| compound | system | method | distance from Mg to each of its 4th through 6th closest Ga neighbors [Å] | bond-stretching force constant k between Mg and its 4th through 6th closest Ga atoms [eV/Å²] |
|---|---|---|---|---|
| GaN | Mg_i center, charge +2 | HSE06 | 2.56 | 5.3 |